Simulation summary

| Crystal | Space group | System | Method | Remark | Result |
|---|---|---|---|---|---|
| Ru-Au-Al compound Ru₄AuAl₅ | #123 | - | rev-vdW-DF2 | doubtful: it includes the strain energy of another functional's geometry | formation energy per atom -0.62 eV per atom |
| calcium lanthanum aluminum nitride (Ca₂LaAlN) | #123 | neutral antisite La on the Al sublattice (LaAl), 30-atom cell | r2SCAN meta-GGA | - | average DOS within approximately ±0.4 eV of the Fermi level 0.592 states/eV per atom |
| Co3Si4 | C2/m | - | DFT-LDA | doubtful: it includes the strain energy of another functional's geometry | formation energy per atom -0.48 eV per atom |
| TiTaNiAu | P4mm | (110) surface, 6.7 Å film | TASK | - | calculated Eg 0.00 eV |
| ZnGa4Al5 | P-1 | Ge substituting for Ga (site 2 of 2), 1 in 20 | DFT-LDA | doubtful: it includes the strain energy of another functional's geometry | substitution energy E_sub 0.33 eV |
| Mg4Rh2SnGe | P-6m2 | - | HSE06 hybrid DFT | - | average DOS within approximately ±0.2 eV of the Fermi level 0.281 states/eV per atom |
| Mg3La4Sc | P4/mmm | (110) surface, 13.7 Å film | HSE06 hybrid DFT | doubtful: it includes the strain energy of another functional's geometry | γ_surf 0.88 J/m² |
| cubic SnTe | - | substitutional Pt on the Sn site (PtSn), 1 in 16 | DFT-LDA | doubtful: it includes the strain energy of another functional's geometry | substitution energy E_sub 1.65 eV |
| Sc-Pt-In compound Sc₂Pt₂In | #127 | neutral vacancy on the Sc sublattice (VSc), 30-atom cell, from the pure elements | MACE-MPA-0 (machine-learned potential) | - | formation enthalpy 3.54 eV |
| cobalt platinum selenide (CoPt₃Se₈) | #166 | - | PBEsol+DMFT | - | largest long-lived d-shell local moment in the paramagnetic state 0.099 μ_B; maximum instantaneous local moment of a d shell 1.321 μ_B; quasiparticle mass renormalisation 1.061 |
| Mg2Cd4Se3Te3 | Cm | neutral Cd vacancy (site 1 of 4), 36-atom cell, from the pure elements | GGA-PBEsol | - | formation enthalpy 2.81 eV |
| LaHfSbO₆ (112̄0) surface | #149 | 10.8 Å film | SevenNet-l3i5 (machine-learned potential) | - | γ_surf 1.13 J/m² |